Compound & Case & Theory & Remark & Result \\
\hline
amorphous Ga₂O₃ & O atom (bonded to 4 Ga at 1.93 to 2.10 Å), melt-quench model no. 7, without defects & HSE06 on r2SCAN geometries & such values missed their lab check; a learned potential made the glass & quadrupole coupling C_Q of ¹⁷O -1.87 MHz \\
amorphous Ga-Zn oxide (Ga:Zn = 1:2) & O atom (bonded to 1 Ga and 2 Zn at 1.81 to 1.95 Å), defect-free, quenched sample 5 & DFT-r2SCAN & such values missed their lab check; a learned potential made the glass & quadrupole coupling C_Q of ¹⁷O 4.35 MHz; field-gradient asymmetry η 0.16 \\
a-In–Ga–Zn–O with cation ratio In:Ga:Zn = 3:1:1 & O atom (bonded to 4 In; 3.25 Å from the defect) at an O vacancy holding one H (charge +1; as H on metal; the missing O was bonded to 4 In; nearest metals In at 2.1 Å, In at 2.2 Å, In at 2.6 Å, In at 2.6 Å and In at 3.7 Å) & DFT-r2SCAN & such values missed their lab check; a learned potential made the glass & quadrupole coupling C_Q of ¹⁷O 1.88 MHz; field-gradient asymmetry η 0.81 \\
amorphous InGaZnO4 of low density (4.75 g/cm³) & O atom (bonded to 2 In and 1 Ga; to 2 In, 1 Ga and 1 Zn without the defect; 2.73 Å from the defect) at an O vacancy holding two H (charge 0; as two H on metals; the missing O was bonded to 2 In, 1 Ga and 1 Zn; nearest metals In at 2.0 Å, Ga at 2.3 Å, Zn at 2.6 Å, In at 2.6 Å and Zn at 3.5 Å) & LAK on r2SCAN geometries & such values missed their lab check; a learned potential made the glass; includes a lasting rearrangement of the glass & quadrupole coupling C_Q of ¹⁷O 2.90 MHz \\